When tetragonal ZrO2:Ge (P42/nmc, Ge at 6.25% of cations) (0% biaxial strain relative to the polar phase's (111) plane, lowest-energy orientation for this phase, one Zr30Ge2O64 SQS cell) is calculated with r²SCAN+rVV10, the crystallographic density is 6.041 g/cc and the effective IR-active phonon frequency is 232 1/cm. When wurtzite-structure AlN containing 16.7 at.% magnesium and 16.7 at.% silicon relative to total cations ((0001) film, -1% biaxial strain, one Al32Mg8Si8N48 SQS) is calculated with r²SCAN+rVV10, the crystallographic density is 3.274 g/cc, the effective polar phonon frequency (⊥ c) is 671 1/cm and the effective polar phonon frequency parallel to c is 619 1/cm. We ran r²SCAN+rVV10 on wurtzite-structure AlN containing 25 at.% beryllium and 25 at.% tin relative to total cations (zero stress, one Al24Be12Sn12N48 special quasirandom structure (SQS)) and found that its crystallographic density is 4.586 g/cc, its effective polar phonon frequency (⊥ c) is 550 1/cm and its effective polar phonon frequency parallel to c is 516 1/cm. When wurtzite AlN with Mg on 25% of the cation sites and Ta on 12.5% of the cation sites ((0001) film at +2% biaxial strain, one quasi-random Al30Mg12Ta6N48 cell) is calculated with r²SCAN+rVV10, the crystallographic density is 4.293 g/cc, the effective polar phonon frequency (⊥ c) is 588 1/cm and the effective polar phonon frequency parallel to c is 501 1/cm. We ran rev-vdW-DF2 on solid In(C11H24N3)3 (C11H24N3 has SMILES CCN(CC)C(=NC(C)C)[N-]C(C)C) (C2/c molecular crystal with 2 formula units in the primitive unit cell) and found that its dens. is 1.185 g/cc and its lattice constant along the unique axis is 12.747 Å. We ran r²SCAN+rVV10 on Pca2₁ ZrO2 with 3.12% Be on cation sites, compensated by vacancies on 1.56% of O sites (zero stress, one Zr31BeO63 special quasirandom structure (SQS)) and found that its crystallographic density is 5.880 g/cc and its effective IR-active phonon frequency is 299 1/cm. When Pca2₁ ZrO2 with 6.25% Nd on cation sites, compensated by vacancies on 1.56% of O sites ((111) film, 0% biaxial strain, one Zr30Nd2O63 SQS) is calculated with r²SCAN+rVV10, the crystallographic density is 6.070 g/cc and the effective IR-active phonon frequency is 293 1/cm. When randomly placed interstitial C atoms in WSi2 (space group I4/mmm) (5.8 per 100 lattice sites) is calculated with GGA-PBEsol (remark: the interstitials may not be on their most stable site), the volumetric mass density is 9.64 g/cc and the volume change relative to the perfect crystal with the same number of lattice sites (uncertainty at least 0.5 percentage points) is 4.1 %. When a random distribution of Al on the Mo sublattice of Mo (space group Im-3m) (3.0 defects per 100 lattice sites) is calculated with GGA-PBEsol, the volumetric mass density is 10.3 g/cc and the volume change relative to the perfect crystal with the same number of lattice sites (uncertainty at least 0.5 percentage points) is -0.2 %. When m-ZrO2 (space group P21/c) with substitutional Y at 6.25% and Sc at 6.25% of cation sites plus charge-compensating vacancies at 3.12% of O sites (zero stress, one Zr28Y2Sc2O62 special quasirandom structure (SQS)) is calculated with r²SCAN+rVV10, the crystallographic density is 5.595 g/cc and the effective IR-active phonon frequency is 344 1/cm. When tetragonal (P42/nmc) Hf0.5Zr0.5O2 with Sn on 12.5% of the cation sites (stress-free, one quasi-random Hf14Zr14Sn4O64 cell) is calculated with r²SCAN+rVV10, the crystallographic density is 8.121 g/cc and the effective IR-active phonon frequency is 193 1/cm. When monoclinic (P21/c) Hf0.5Zr0.5O2 with Ce on 6.25% of the cation sites (clamped to the polar phase's (111) plane at +3% biaxial strain, in its own lowest orientation, one quasi-random Hf15Zr15Ce2O64 cell) is calculated with r²SCAN+rVV10, the crystallographic density is 8.049 g/cc and the effective IR-active phonon frequency is 326 1/cm. When randomly placed interstitial O atoms in ZrSi2 (space group Cmcm) (11.8 per 100 lattice sites) is calculated with GGA-PBEsol, the volumetric mass density is 4.80 g/cc and the volume change relative to the perfect crystal with the same number of lattice sites (uncertainty at least 0.5 percentage points) is 8.2 %. We ran GGA-PBEsol on randomly placed interstitial H atoms in Ru (space group P63/mmc) (6.2 per 100 lattice sites) and found that its volumetric mass density is 12.6 g/cc and its volume change relative to the perfect crystal with the same number of lattice sites (uncertainty at least 0.5 percentage points) is 1.0 %. When solid Al2(dmae)2(Me)4 (molecular crystal, space group Pccn, 4 formula units per primitive cell, hypothetical packing copied from the In analogue) is calculated with rev-vdW-DF2, the dens. is 1.135 g/cc, the smallest of the lattice parameters a, b and c is 10.106 Å, the intermediate lattice parameter is 11.410 Å, the largest unit cell dimension is 14.743 Å and the lowest optical phonon frequency at Γ is 27 1/cm. We ran r²SCAN+rVV10 on Pca2₁ ZrO2 with 6.25% Ce on the cation sites ((111) film, -1% biaxial strain, one Zr30Ce2O64 SQS) and found that its crystallographic density is 6.164 g/cc and its effective IR-active phonon frequency is 304 1/cm.